According to MN12-SX, C3H6CrN2O6 (space group P21/m) (at 1 GPa) has a calculated band gap E_g of 2.9 eV.

At the WC level, Bi2Sr2O7 (space group C2/m, no. 12) shows a calculated direct gap E_g,dir of 1.393 eV.